Computed values

[SCAN+rVV10] TiPdSi (Pnma), bismuth substitutional on titanium, 1 in 8: substitution energy E_sub = 4.51 eV